Simulation summary

NiAgCu6 (P2/m), at 7.5 GPa
functional: DFT (PBEsol)
density of electronic states g(E) within roughly 0.2 eV on either side of the Fermi level: 0.354 states/eV per atom